Calculated properties

step CpTiCl3 + Al(CH₃)₂ → CpTiCl2 + Al(CH₃)₂Cl with all species adsorbed on the Al-terminated Al₃Ti(110) facet; RPBE//rev-vdW-DF2 (remark: a lower minimum lies just before the saddle; further bonds break past the saddle); activation barrier from the separately adsorbed reactants: 0.60 eV
insertion SiCl₄(g) + SiCl₂(g) → Si₂Cl₆(g); ωB97X-D3(BJ); Si-Cl distance (reacting bond in the first reactant): 2.02 Å; Si-Cl Mayer bond order (reacting bond in the first reactant): 1.25; Hirshfeld charge on the Si in the first reactant: 0.34 e